Simulation summary

anti-CdCl2-type Cs2O, (11-20) face, t_film = 8.3 Å by HSE06@PBE → EA 1.17 eV; vs experimental value: Cs2O (R-3m): electron affinity 0.6 eV (n-type)
wurtzite GaP, (10-10) face, t_film = 13.3 Å by MS2 → EA 3.84 eV; vs experimental value: GaP (cubic, F-43m): electron affinity 4 eV
3C-CSi, neutral Si-site vacancy, periodic cell with 32 atoms by DFT-PBE → net spin magnetisation per cell 2 μB, maximum site-projected spin moment 0.139 μB
tetragonal GeHfO8SiSn [I-4m2] by DFT-PBEsol → average electronic part of the relative permittivity 4.205, mean long-wavelength refractive index 2.051, double refraction (ne − no) 0.083
monoclinic magnesium cadmium zinc oxide (MgCd2ZnO4) [Pm], neutral Mg on the Zn site, periodic cell with 32 atoms by HSE06@PBE → calculated widest band gap in the vicinity of the Fermi level 2.097 eV, calculated ε(lowest unoccupied) − ε(highest occupied) 2.097 eV
WTi2VO8 [Cmm2], neutral O vacancy (site 1 of 4), 24-atom cell by DFT (LDA) → density of electronic states g(E) within roughly 0.4 eV on either side of the Fermi level 0.492 states/eV per atom, spin polarization ratio near the Fermi energy 24.24 %, net spin magnetisation per cell 5.071 μB, maximum site-projected spin moment 1.788 μB
TiC [P63/mmc], (0001) surface, 8.6 Å film by PET-OMAD-S (machine-learned potential) → surface energy per unit area 1.93 J/m²; vs experimental value: TiC (Fm-3m): mean surface energy 1.19 J/m² (polycrystal)
monoclinic Bi2S3Sb2Te3 [C2/m], two-dimensional structure, 1-layer-thick film by PBE+D3(BJ) → formation energy per atom -0.19 eV atom⁻¹